Calculated properties

[DFT (LDA)] K3AsP2 [C2/c]: conduction-band effective mass = 2.02 mₑ
[rMS-RPBEl] SbSe2 [C2/m], lattice parameters set to AsSe2 values (remark: doubtful: the cell's symmetry or starting geometry may have kept it from a lower structure): conduction-band effective mass = 0.25 mₑ
[DFT-PBEsol] Mg2Zn3SSe4 [R3m], -3% biaxial strain in the (10-10) plane: conduction-band effective mass = 0.15 mₑ
[DFT-PBEsol] alpha-NiMoO4 [C2/m]: conduction-band effective mass = 1.82 mₑ
[HSE06+D3] SiBr4 [I-43m], under 0.5 GPa pressure: conduction-band effective mass = 1.08 mₑ
[DFT-HSE06] CaInAlSe4 [I-4], biaxially strained by +2% in the (100) plane: conduction-band effective mass = 0.30 mₑ
[r²SCAN+rVV10] PdGeO3 [C2/m]: conduction-band effective mass = 1.31 mₑ
[r²SCAN+rVV10] hexagonal close-packed Ar: conduction-band effective mass = 0.54 mₑ; vs measured: Ar (solid, Fm-3m): electron mass 0.45 m_e (from Wannier series of methyl iodide impurity, impurity absorption spectra)
[DFT (LDA)] C5H9F4Hg2NO2 [P1]: conduction-band effective mass = 1.38 mₑ
[DFT-PBEsol] Sc2AlN3 [Cm], lattice parameters set to In2AlN3 values (remark: doubtful): conduction-band effective mass = 1.17 mₑ
[DFT-r2SCAN] SrGaTaS5 [C2/c]: conduction-band effective mass = 0.22 mₑ
[DFT-PBEsol] CdSnZn2Te4 [I-4] (remark: doubtful: the gap is so narrow that the bands may be inverted): conduction-band effective mass = 0.23 mₑ